Computed values

According to r2SCAN+rVV10 with HSE06 band edges, R-3c Fe2O3(01-12) on P63/mmc MoS2(0001) has a valence band lineup (Fe2O3 measured from MoS2) of -0.992 eV and a conduction band lineup (Fe2O3 measured from MoS2) of 1.01 eV.
According to r2SCAN, Fe3Co2Al3 (R3m) has a net magnetization of 0.0 Bohr magnetons per atom.